{"formula": "Mn5Si", "sg": "C2/m", "case": "(310) surface", "xc": "r2SCAN meta-GGA", "surface energy σ [J m-2]": 1.64}